Computed values

r2SCAN run on In2Pt3 [P6_3/mmc], (10-12)-oriented surface finished: electron work function = 4.8 eV
r2SCAN run on IrMnSi [Pnma] finished: incompressibility = 181 GPa
HSE06 run on LN-type TiZnO3 finished: average volume per atom = 10 Å^3/atom
HSE06 run on zircon-type ScAsO4 finished: computed minimum direct band gap = 6.04 eV, computed band gap including spin-orbit coupling = 6.04 eV
r2SCAN run on Nb3Ta2 [I4/mmm], (103)-oriented surface finished: surface energy γ = 2.5 J/m^2
r2SCAN run on rhombohedral Bi2Se3 [R-3m], (0001) surface finished: surface energy γ = 0.0 J/m^2
derived from HSE06, and from the study of doping limits (r2SCAN, against HSE06's band edges) run on chalcopyrite BeSiAs2 [I-42d] finished: energy difference between the n-type and p-type doping limits = 1.84 eV
r2SCAN+rVV10 run on half-Heusler MgLiP finished: theoretical density = 1.94 g/cm³, signed distance to the hull of all other phases (positive above) = -91 meV atom⁻¹, cohesive energy (E_coh) = 3.22 eV per atom
r2SCAN run on Ni2NbBO6 [Pnma], (210) surface finished: surface energy γ = 1.1 J/m^2
r2SCAN run on ternary skutterudite Co2Ge3Se3 finished: theoretical density = 6.67 g/cm³, signed distance to the hull of all other phases (positive above) = -80 meV atom⁻¹, cohesive energy (E_coh) = 3.90 eV per atom [experiment: CoGe1.5Se1.5 (alloy, cubic): density = 6.62 g/cm³ (directly measured density)]
r2SCAN+rVV10, for its lowest face run on La2Ag2Sn3 [Cmcm] finished: E_surf = 0.98 J/m^2, WF = 3.86 eV
r2SCAN run on Hf3Sb [I-4] finished: enthalpy of formation = -0.4 eV per atom
vdW-DF3-opt2 run on β-GaS [P63/mmc] finished: computed band gap of the free-standing monolayer = 2.49 eV
r2SCAN run on Sc11Ge10 [I4/mmm] finished: equilibrium crystal shape (ECS) elongation = 1, flatness of the equilibrium crystal habit = 1.12, percentage area of the main crystallographic form in the equilibrium habit = 23 %, weighted surface energy γ̄ (Wulff shape) = 1.265 J/m^2, energy of formation for a particle 5 nanometres in size = -0.704 eV per atom, ECS sphericity = 0.98
r2SCAN+rVV10, against HSE06's band edges run on Mg2TeSe [R3m], Au_Mg center finished: energy of the defect's acceptor level (E_VBM = 0) = 1.36 eV, distance of the deepest charge transition level from the closer band edge = 1.27 eV
r2SCAN+U run on double perovskite TiMnLa2O6, neutral Vac_O center finished: vacancy-induced Δμ_tot = 0.00 Bohr magnetons